DFT results

## Tl2Ge3Cl8 (C2/m)
r2SCAN+rVV10 results
per-atom electron population of the occupied Cl(3p) states: 5.4
centre of gravity of the occupied Cl 3p states with respect to the top of the valence band: -2.79 eV

## AgZn2Ga (#160)
DFT-r2SCAN results
per-atom electron population of the occupied Ag(4d) states: 9.9
band center ε_4d − EF of occupied Ag states: -5.36 eV
per-atom electron population of the occupied Zn(3d) states: 10
band center ε_3d − EF of occupied Zn states: -7.84 eV
per-atom electron population of the occupied Ga(4s) states: 1.4
band center ε_4s − EF of occupied Ga states: -6.00 eV